Computed values

r2SCAN meta-GGA predicts that gamma-copper monobromide has a static permittivity behind the polarons of 7.3.